Computed values

PBE run on rocksalt titanium(III) nitride (#225), B substitutional on N, site fraction 1/16 finished: mean density of states in a window of roughly ±0.4 eV centred on EF = 0.418 states/eV per atom
PBE run on MnSiTa (#157), As substitutional on Si (next to 6 Mn and 3 Ta), site fraction 1/9 finished: mean density of states in a window of roughly ±0.4 eV centred on EF = 0.667 states/eV per atom, spin polarization ratio near the Fermi energy = 10.89 %, total spin magnetic moment of the cell = 7.074 μ_B, highest spin moment of any atom = 0.930 μ_B
rSCAN run on As2MoP2W (#8), Te substitutional on As (5-fold site), doped with 25% tellurium finished: mean density of states in a window of roughly ±0.4 eV centred on EF = 0.292 states/eV per atom
PBE run on fcc titanium, substitutional Hf dopant, site fraction 1/27 finished: mean density of states in a window of roughly ±0.4 eV centred on EF = 1.696 states/eV per atom